Simulation summary

| Crystal | System | Theory | Quadrupole coupling eQVzz/h of ²⁵Mg [MHz] | Net spin on the atom (in its Voronoi cell) [electrons] |
|---|---|---|---|---|
| magnesium oxide (MgO) | Hg dopant on a Mg site (HgMg), charge -1, spin 1/2, about Oh symmetry, nucleus: Mg with 6 O at 2.10 to 2.13 Å, 2.97 Å from the atom with the most spin, mean of 12 alike | DD-PBE0 on HSE06 geometries | 2.73 | 0.004 |